DFT results

We ran LAK ΔSCF on r2SCAN geometries on the metal atom (of those within 4 Å) whose 1s level changes most at interstitial H (charge +1) in amorphous indium gallium zinc oxide with an atomic ratio of In:Ga:Zn = 4:2:3 (remark: not checked against measurements; a learned potential made the glass; some sites aren't minima in HSE06; some sites include a lasting rearrangement of the glass) and found that its 1σ scatter in ΔE_B(In 3d) over 10 sites where the atom is In is 0.30 eV.